Calculated properties

Q: What does r²SCAN give for trigonal SnInAu$_2$Ag$_4$ (space group #156) (1/1 superlattice)?
A: The DOS near E$_F$ (about ±0.4 eV) is 0.282 states/eV per atom.